| Formula | Space group | Method | D_calc [g/cm³] | Energy above the lowest-energy combination of other phases [meV/atom] | Energy of cohesion [eV/atom] |
|---|---|---|---|---|---|
| trigonal KNaCrO₄ | No. 156 | r2SCAN meta-GGA | 2.81 | 18 | 4.49 |